a single Pd adatom at a close-packed step of Al(100) by transition-state theory on RPBE with r2SCAN+rVV10's prefactor (remark: the same calculation in r2SCAN+rVV10 missed its lab check on barriers) → rate per path of hopping along the step's foot (25 °C) 2600 s⁻¹, rate per path of hopping along the step's foot (100 °C) 180000 s⁻¹, rate per path of hopping along the step's foot (250 °C) 2.2e+07 s⁻¹, rate per path of hopping along the step's foot (400 °C) 3.1e+08 s⁻¹
Hf0.5Zr0.5O2:Ba (6.25 cat%) in the monoclinic P21/c phase with compensating V_O on 3.12% of sites, εxx = εyy = +2% referred to the polar phase's (001) plane, this phase's own lowest-energy orientation, one SQS realization, Hf15Zr15Ba2O62 by HSE06 on r2SCAN+rVV10 geometries (remark: not checked against measurements) → highest filled level relative to the polar Pca21 film's (aligned at the anions) 0.07 eV, lowest empty level relative to the polar Pca21 film's (aligned at the anions) 0.26 eV